Simulation summary

the gas-phase dissociative ionization e⁻ + CF3CF2CH3 → C2F5⁺ + CH3 + 2 e⁻, parent molecule: 1,1,1,2,2-pentafluoropropane; r²SCAN-D4//ωB97X-D3(BJ); 0 K thermochemical threshold energy 13.18 eV
CHCHCHC* → CHCHC* + CH* on Co/Si-terminated CoSi(100); harmonic transition-state theory on optB88-vdW//rev-vdW-DF2 (remark: the same calculation in rev-vdW-DF2 missed its lab check on barriers); decadic logarithm of the forward rate coefficient in s⁻¹ at 200 °C -1.3; decadic logarithm of the forward rate coefficient in s⁻¹ at 300 °C 1.3; decadic logarithm of the forward rate coefficient in s⁻¹ at 400 °C 3.2; log10 of the reverse reaction rate per site in s⁻¹ at unit coverages and 300 °C 5.9
bare Ru(0001), reaction Hf(NEtMe)4 → Hf(NEtMe)3* + NEtMe* (Hf(NEtMe)4 = tetrakis(ethylmethylamido)hafnium) at a full inhibitor layer of ethanol (bound by EtOH → C2H5O* + ½ H2; 5.7 per nm²), 1.57 nm² cell; optB88-vdW//r²SCAN+rVV10 (remark: not checked against measurements; an unconfirmed saddle; the inhibitors move aside, over an unknown barrier); TS energy relative to separated reactants 1.54 eV; energy barrier with respect to the adsorbed state 2.47 eV; inhibitor-induced shift in transition-state energy (inhibited minus uninhibited surface, each at its best site) 3.85 eV
the first intermediate in the aqueous cleavage of the Si-O bond of Si(OH)3-OSiH3 (a cluster model of SiO2) by H2F3⁻, 3 further explicit waters, etchant at 1 mol/L, associative path; at this point: adduct; ωB97M-V/SMD//B3LYP-D4; Si-O WBO (bond to leaving group) 0.68; IAO charge on the central Si atom 1.92 e; charge of the departing O atom in the intrinsic atomic orbital basis -1.03 e; WBI of the newly formed Si–F bond 0.50